Formula & Space group & Case & Method & Remark & Result \\
\hline
TiWCo3Al3 & P-4m2, no. 115 & neutral missing titanium atom (v_{Ti}), relative to the pure elements, supercell of 32 atoms & MACE-MPA-0 (machine-learned potential) & - & energy of formation 1.2 eV \\
Ta2MoGa & P4/mmm, no. 123 & tin at the gallium position (Sn_{Ga}), substitution level 1/8 & r2SCAN+rVV10 & - & N(E) within ~0.4 eV of EF 0.527 states/eV per atom \\
MgCu2SiSe3Te & Cm & - & HSE06 & - & theoretical band-gap energy 1.8 eV \\
YV4Fe8 & I4/mmm, no. 139 & tantalum at the vanadium position (Ta_{V}), substitution level 1/8 & vdW-DF-cx & doubtful & N(E) within ~0.4 eV of EF 1.175 states/eV per atom; electron spin polarization in an energy window around EF -6.28 %; total magnetic moment per cell 15.07 μ_B; maximum site-projected spin moment 1.267 μ_B \\
Hf3Cu2Al7 & C2/m, no. 12 & silver at the copper position (Ag_{Cu}), substitution level 1/6 & BEEF-vdW & - & N(E) within ~0.4 eV of EF 0.364 states/eV per atom \\
Mg2Hf2Ti & I4/mmm, no. 139 & - & PBEsol & without LO-TO splitting & highest phonon wavenumber at q = 0 (without LO–TO splitting) 247 cm-1 \\
Fe2CoNi3 & Cmmm, no. 65 & - & PBEsol & - & N(E) within ~0.2 eV of EF 0.738 states/eV per atom; electron spin polarization in an energy window around EF -55.94 %; maximum site-projected spin moment 2.684 μ_B \\
LaCu2GaGe & P4/nmm & (100) surface, 4.2 Å film & r2SCAN & - & N(E) within ~0.2 eV of EF 0.876 states/eV per atom \\
AgCdInSe3 & Cm, no. 8 & - & MACE-MPA-0+D3(BJ) (machine-learned potential) & without LO-TO splitting & highest phonon wavenumber at q = 0 (without LO–TO splitting) 210 cm-1 \\
Y2Pt2Sn & P4/mbm, no. 127 & - & PBEsol & - & lowest q = 0 optical phonon frequency ν_opt (minus sign if imaginary) 48.00 cm-1 \\
LiZn2GaO4 & I-42m & Ag substituting for Zn, 1 in 8 & TASK & - & total magnetic moment per cell 0.998 μ_B; maximum site-projected spin moment 0.319 μ_B \\
YAu2Ga2 (100) & I4/mmm, no. 139 & 6.0 Å thick film & rMS-RPBEl & - & vacuum work function 3.8 eV \\